{"formula": "Li2LaTa2O7", "sg": "I4/mmm", "xc": "r²SCAN", "a-axis plasma frequency [eV]": 3.18, "b-axis plasma energy ħω_p [eV]": 3.18, "unscreened plasma frequency along c [eV]": 0.13}
{"formula": "cubic SnCuLi2", "sg": "F-43m", "xc": "r²SCAN", "formation energy per atom [eV atom⁻¹]": -0.33}